Crystal  Space group  Theory  Result
CrGeS3  P2_1/m, #11  DFT-HSE06  calculated monolayer bandgap E_g 0.56 eV
BiSbI6  C2, #5  DFT-HSE06  calculated monolayer bandgap E_g 2.92 eV
thorium nitride iodide  P4/nmm, #129  r2SCAN+rVV10  calculated monolayer bandgap E_g 3.10 eV; calculated E_g,dir (monolayer) 3.19 eV; calculated monolayer bandgap with SOC 2.98 eV
Ta2O3(SeO4)2  R-3m, #166  DFT-HSE06  calculated monolayer bandgap E_g 4.47 eV
HgV2O2F8  P-1, #2  DFT-HSE06  calculated monolayer bandgap E_g 4.98 eV
GaOF  Pmmn  r2SCAN+rVV10  calculated monolayer bandgap E_g 4.41 eV
YZnPS  R-3m, #166  r2SCAN+rVV10  calculated monolayer bandgap E_g 1.45 eV; calculated E_g,dir (monolayer) 1.48 eV
PtSnO4  C2/m  DFT-HSE06  calculated monolayer bandgap E_g 3.79 eV
KC6HO4Cl2·2H2O  P2_1/c, #14  DFT-HSE06  calculated monolayer bandgap E_g 2.33 eV
gallium telluride  R-3m, #166  DFT-HSE06  calculated monolayer bandgap E_g 2.19 eV
CsH4I3  C2/m  DFT-HSE06  calculated monolayer bandgap E_g 3.02 eV
Li2HfBr6  P-31m, #162  DFT-HSE06  calculated monolayer bandgap E_g 4.51 eV
MnTeSe  P3m1, #156  r2SCAN+rVV10  calculated monolayer bandgap E_g 0.00 eV
USe2Cl2  C2/m  DFT-HSE06  calculated monolayer bandgap E_g 2.43 eV
Y2OBr3  C2/m, #12  r2SCAN+rVV10  calculated monolayer bandgap E_g 1.34 eV; calculated E_g,dir (monolayer) 1.49 eV
ZrS2  P63mc  DFT-HSE06  calculated monolayer bandgap E_g 2.03 eV
CmI3  R-3, #148  r2SCAN+rVV10  calculated monolayer bandgap E_g 2.90 eV; calculated E_g,dir (monolayer) 2.94 eV; calculated monolayer bandgap with SOC 2.38 eV
K(H2SeO3)(HSeO3)  P2_1/c, #14  DFT-HSE06  calculated monolayer bandgap E_g 6.09 eV
LaHCl2  R3m, #160  DFT-HSE06  calculated monolayer bandgap E_g 5.86 eV
PdAu2Te6  P-31m, #162  r2SCAN+rVV10  calculated monolayer bandgap E_g 0.00 eV
ordered CaI1.5Cl0.5  C2/m, #12  r2SCAN+rVV10  calculated monolayer bandgap E_g 4.41 eV; calculated monolayer bandgap with SOC 4.17 eV
InGaSn2S5  Cmc21  DFT-HSE06  calculated monolayer bandgap E_g 2.34 eV
Ta2PdSe2S4  C2/m, #12  r2SCAN+rVV10  calculated monolayer bandgap E_g 0.00 eV
SbAsO4  P2_1/m, #11  DFT-HSE06  calculated monolayer bandgap E_g 5.21 eV
Cu2ZrBr6  R-3, #148  DFT-HSE06  calculated monolayer bandgap E_g 2.57 eV
SiAsS  P-1, #2  DFT-HSE06  calculated monolayer bandgap E_g 2.54 eV
CrSnS3  P2_1/m, #11  DFT-HSE06  calculated monolayer bandgap E_g 0.29 eV
CuMnP2S6  C2, #5  DFT-HSE06  calculated monolayer bandgap E_g 1.15 eV
Sn2SeS3  Pm  DFT-HSE06  calculated monolayer bandgap E_g 1.89 eV
ordered AuSe0.5S0.5  Cm, #8  DFT-HSE06  calculated monolayer bandgap E_g 2.05 eV
gallium oxychloride  Pmmn, #59  r2SCAN+rVV10  calculated monolayer bandgap E_g 4.79 eV; calculated E_g,dir (monolayer) 4.86 eV
YHIBr  R3m  r2SCAN+rVV10  calculated monolayer bandgap E_g 3.83 eV; calculated E_g,dir (monolayer) 3.92 eV; calculated monolayer bandgap with SOC 3.50 eV